crystal	space group	functional	result
PtSbSe	P213, No. 198	r²SCAN, intrinsic part, bands filled at 300 K	r2SCAN SHC -212 ħ/e S/cm; SHC for spin along the spin-current direction (r2SCAN) 150 ħ/e S/cm
LaNb4O6	P4/mmm	r²SCAN, intrinsic part, bands filled at 300 K	r2SCAN SHC -66 ħ/e S/cm; SHC for spin along the spin-current direction (r2SCAN) 62 ħ/e S/cm
Hf4NiPt3	Pmm2, No. 25	r²SCAN, intrinsic part, bands filled at 300 K	r2SCAN SHC 139 ħ/e S/cm; SHC for spin along the spin-current direction (r2SCAN) 200 ħ/e S/cm
rocksalt LuTe	Fm-3m, No. 225	r²SCAN, intrinsic part, bands filled at 300 K	r2SCAN SHC -176 ħ/e S/cm; SHC for spin along the spin-current direction (r2SCAN) 0 ħ/e S/cm
A15 Nb3Bi	-	r²SCAN, intrinsic part, bands filled at 300 K	r2SCAN SHC -793 ħ/e S/cm; SHC for spin along the spin-current direction (r2SCAN) 0 ħ/e S/cm
Hf2CTe	P63/mmc, No. 194	r²SCAN, intrinsic part, bands filled at 300 K	r2SCAN SHC -485 ħ/e S/cm; SHC for spin along the spin-current direction (r2SCAN) 66 ħ/e S/cm
PbPt2Te3	P-3m1	r²SCAN, intrinsic part, bands filled at 300 K	r2SCAN SHC 86 ħ/e S/cm; SHC for spin along the spin-current direction (r2SCAN) 130 ħ/e S/cm
Cu5PdIrTe7	R3m, No. 160	r²SCAN, intrinsic part, bands filled at 300 K	r2SCAN SHC 533 ħ/e S/cm; SHC for spin along the spin-current direction (r2SCAN) 159 ħ/e S/cm
Pd2Pt8As3Se5	P1	r²SCAN, intrinsic part, bands filled at 300 K	r2SCAN SHC 267 ħ/e S/cm; SHC for spin along the spin-current direction (r2SCAN) 395 ħ/e S/cm
HgPbSb	P-6m2, No. 187	r²SCAN, intrinsic part, bands filled at 300 K	r2SCAN SHC 348 ħ/e S/cm; SHC for spin along the spin-current direction (r2SCAN) 127 ħ/e S/cm
LiPtSe	F-43m, No. 216	r²SCAN, intrinsic part, bands filled at 300 K	r2SCAN SHC 85 ħ/e S/cm; SHC for spin along the spin-current direction (r2SCAN) 0 ħ/e S/cm
Pd5TlGe	P4/mmm, No. 123	r²SCAN, intrinsic part, bands filled at 300 K	r2SCAN SHC 210 ħ/e S/cm; SHC for spin along the spin-current direction (r2SCAN) 101 ħ/e S/cm
Ta3Mo3N4	Amm2, No. 38	r²SCAN, intrinsic part, bands filled at 300 K	r2SCAN SHC -198 ħ/e S/cm; SHC for spin along the spin-current direction (r2SCAN) 328 ħ/e S/cm
Y2BiTe3	P-4m2, No. 115	r²SCAN, intrinsic part, bands filled at 300 K	r2SCAN SHC -118 ħ/e S/cm; SHC for spin along the spin-current direction (r2SCAN) 228 ħ/e S/cm
Tl4PbBi3	I4/mcm, No. 140	r²SCAN, intrinsic part, bands filled at 300 K	r2SCAN SHC 858 ħ/e S/cm; SHC for spin along the spin-current direction (r2SCAN) 387 ħ/e S/cm
Pt3Tl2Sb	P6/mmm, No. 191	r²SCAN, intrinsic part, bands filled at 300 K	r2SCAN SHC 918 ħ/e S/cm; SHC for spin along the spin-current direction (r2SCAN) 229 ħ/e S/cm
Ta2Se	C2/m, No. 12	r²SCAN, intrinsic part, bands filled at 300 K	r2SCAN SHC -1070 ħ/e S/cm; SHC for spin along the spin-current direction (r2SCAN) 447 ħ/e S/cm
HfTa11C6	P31m, No. 157	r²SCAN, intrinsic part, bands filled at 300 K	r2SCAN SHC -1224 ħ/e S/cm
PbMoO4	P21/c, No. 14	r²SCAN, intrinsic part, bands filled at 300 K	r2SCAN SHC -2 ħ/e S/cm; SHC for spin along the spin-current direction (r2SCAN) 0 ħ/e S/cm
ordered BiSb0.5As0.5	R3m, No. 160	r²SCAN, intrinsic part, bands filled at 300 K	r2SCAN SHC 576 ħ/e S/cm; SHC for spin along the spin-current direction (r2SCAN) 376 ħ/e S/cm
Bi4S	R-3m, No. 166	r²SCAN, intrinsic part, bands filled at 300 K	r2SCAN SHC 385 ħ/e S/cm; SHC for spin along the spin-current direction (r2SCAN) 78 ħ/e S/cm
HfTa3C2	Pm, No. 6	r²SCAN, intrinsic part, bands filled at 300 K	r2SCAN SHC -790 ħ/e S/cm; SHC for spin along the spin-current direction (r2SCAN) 274 ħ/e S/cm
Cu7Ni2Te12	P-31m	r²SCAN, intrinsic part, bands filled at 300 K	r2SCAN SHC 818 ħ/e S/cm; SHC for spin along the spin-current direction (r2SCAN) 302 ħ/e S/cm
Pt2InBi	P-6m2, No. 187	r²SCAN, intrinsic part, bands filled at 300 K	r2SCAN SHC 200 ħ/e S/cm; SHC for spin along the spin-current direction (r2SCAN) 89 ħ/e S/cm